Simulation summary

* N on O's site with added H near the interface of amorphous Al2O3 on amorphous InGaZn4O7, 0.3 Å into the amorphous Al2O3 from interface 1: HISS (remark: one site in one model; a metastable level in HSE06; includes a wider rearrangement of the stack; the same calculation in HSE06 missed its lab check) transition level above valence band of amorphous InGaZn4O7 (+3/+2) 1.86 eV
* Si on Hf's site near the interface of amorphous HfO2 on amorphous InGaZn4O7, 2.5 Å into the amorphous HfO2 from interface 1, at a site bonded to 7 O: DFT (r2SCAN) (remark: one site in one model; includes a wider rearrangement of the stack; involves a charge at which the stack's own anions bond to each other; not converged with the cell's size; the same calculation in HSE06 missed its lab check) transition level above valence band of amorphous InGaZn4O7 (+2/0) 0.63 eV